## AgBaInSr (Amm2)
r2SCAN results
magnitude of the Sr quadrupole coupling constant: 38.4 MHz
maximum strontium nuclear quadrupole resonance (NQR) frequency: 6.37 MHz
zz component of the Ag electric-field-gradient tensor in its principal axis system: 12.6 ×10²¹ V/m²
EFG asymmetry (Ag): 0.87
zz component of the In electric-field-gradient tensor in its principal axis system: 8.77 ×10²¹ V/m²
EFG asymmetry (In): 0.69

## InPd<sub>8</sub>Zn<sub>2</sub> (C2/m)
r2SCAN results
magnitude of the In quadrupole coupling constant: 80.4 MHz
maximum indium nuclear quadrupole resonance (NQR) frequency: 13.0 MHz

## CuGaTi (Cmcm)
r2SCAN results
magnitude of the Cu quadrupole coupling constant: 4.52 MHz
maximum copper nuclear quadrupole resonance (NQR) frequency: 2.45 MHz
zz component of the Ga electric-field-gradient tensor in its principal axis system: -6.51 ×10²¹ V/m²
EFG asymmetry (Ga): 0.98
magnitude of the Ga quadrupole coupling constant: 26.9 MHz
maximum gallium nuclear quadrupole resonance (NQR) frequency: 15.5 MHz

## Ta2CuZn (P4mm)
r2SCAN results
magnitude of the Zn quadrupole coupling constant: 5.92 MHz
maximum zinc nuclear quadrupole resonance (NQR) frequency: 1.78 MHz

## HfZr2In3 (Cmmm)
r2SCAN results
magnitude of the Zr quadrupole coupling constant: 23.1 MHz
maximum zirconium nuclear quadrupole resonance (NQR) frequency: 6.91 MHz

## Ba<sub>2</sub>CdMg<sub>3</sub> (P6<sub>3</sub>/mmc)
r2SCAN results
magnitude of the Mg quadrupole coupling constant: 0.288 MHz
maximum magnesium nuclear quadrupole resonance (NQR) frequency: 0.083 MHz
zz component of the Cd electric-field-gradient tensor in its principal axis system: -1.99 ×10²¹ V/m²
EFG asymmetry (Cd): 0.00

## Tl2PbIn2Br6 (C2/m)
r²SCAN+rVV10 results
magnitude of the In quadrupole coupling constant: 17.6 MHz
maximum indium nuclear quadrupole resonance (NQR) frequency: 2.92 MHz

## Al<sub>4</sub>CaGa<sub>2</sub>Pd (P4/mmm)
r2SCAN results
magnitude of the Ga quadrupole coupling constant: 1.76 MHz
maximum gallium nuclear quadrupole resonance (NQR) frequency: 0.878 MHz
zz component of the Al electric-field-gradient tensor in its principal axis system: 1.44 ×10²¹ V/m²
EFG asymmetry (Al): 0.29
magnitude of the Al quadrupole coupling constant: 5.09 MHz
maximum aluminum nuclear quadrupole resonance (NQR) frequency: 1.50 MHz

## BaMgPdZn<sub>2</sub> (Imm2)
r2SCAN results
magnitude of the Mg quadrupole coupling constant: 2.25 MHz
maximum magnesium nuclear quadrupole resonance (NQR) frequency: 0.598 MHz
zz component of the Pd electric-field-gradient tensor in its principal axis system: -6.93 ×10²¹ V/m²
EFG asymmetry (Pd): 0.82
magnitude of the Pd quadrupole coupling constant: 111 MHz
maximum palladium nuclear quadrupole resonance (NQR) frequency: 30.1 MHz

## CsF<sub>6</sub>OsRb (P312)
r2SCAN results
magnitude of the Rb quadrupole coupling constant: 19.8 MHz
maximum rubidium nuclear quadrupole resonance (NQR) frequency: 9.88 MHz
zz component of the F electric-field-gradient tensor in its principal axis system: 13.9 ×10²¹ V/m²
EFG asymmetry (F): 0.32

## SrNiIr2Ga4 (R-3m)
r2SCAN results
magnitude of the Ni quadrupole coupling constant: 4.34 MHz
maximum nickel nuclear quadrupole resonance (NQR) frequency: 2.17 MHz

## Cl<sub>4</sub>I<sub>2</sub>MnRb<sub>2</sub> (I4/mmm)
r²SCAN+U+rVV10 results
magnitude of the Mn quadrupole coupling constant: 25.3 MHz
maximum manganese nuclear quadrupole resonance (NQR) frequency: 7.60 MHz
zz component of the I electric-field-gradient tensor in its principal axis system: 78.7 ×10²¹ V/m²
EFG asymmetry (I): 0.00
magnitude of the I quadrupole coupling constant: 1309 MHz
maximum iodine nuclear quadrupole resonance (NQR) frequency: 393 MHz

## CaCs<sub>2</sub>I<sub>5</sub>Li (Cmc2<sub>1</sub>)
r²SCAN+rVV10 results
magnitude of the Ca quadrupole coupling constant: 1.36 MHz
maximum calcium nuclear quadrupole resonance (NQR) frequency: 0.273 MHz

## Ge<sub>2</sub>Nb (I4/mmm)
r2SCAN results
magnitude of the Ge quadrupole coupling constant: 2.44 MHz
maximum germanium nuclear quadrupole resonance (NQR) frequency: 0.407 MHz

## AlGe (Imm2)
r2SCAN results
magnitude of the Ge quadrupole coupling constant: 79.1 MHz
maximum germanium nuclear quadrupole resonance (NQR) frequency: 13.1 MHz

## ScTa2Fe3 (P4/mmm)
r2SCAN results
magnitude of the Ta quadrupole coupling constant: 438 MHz
maximum tantalum nuclear quadrupole resonance (NQR) frequency: 93.6 MHz